First-principles data

surface reaction AlH(CH3)2* + TiCl4* → AlH(CH3)2Cl* + TiCl3* on the Al-terminated γ-TiAl(110) surface; r²SCAN+rVV10//rev-vdW-DF2 (remark: the same calculation in rev-vdW-DF2 missed its lab check; the slab's lower magnetic state isn't used); activation energy Ea (reference: reactants adsorbed separately) 1.13 eV